[NbO(C2H3O2)(OH)2(H2O)] (solvent: water), distorted octahedral, singlet, ligand bound by 2 carboxyl O; ligand, in any protonation state: acetate by ωB97M-V/SMD//B3LYP-D4 with no outer waters => Wiberg bond order of the Nb–O(carboxyl) bond 0.34, WBI(Nb–O_oxo) 1.89, Wiberg index for the niobium–hydroxide bond 0.88, Nb–OH2 Wiberg bond index 0.17